Simulation summary

When Ca substituting for Hf (Ca_Hf) in monoclinic HfO2 (P21/c) (charge -1, spin 1/2, about C1 symmetry, nucleus: Hf with 7 O at 2.04 to 2.22 Å, 2.2 Å from the atom with the most spin) is calculated with DD-PBE0 on HSE06 geometries (remark: this charge is never the stable one; the isotropic part lacks core polarization), the isotropic hyperfine coupling constant of ¹⁷⁷Hf is -15.6 MHz and the ¹⁷⁷Hf anisotropic hyperfine parameter b (A∥ = a + 2b) is -0.67 MHz.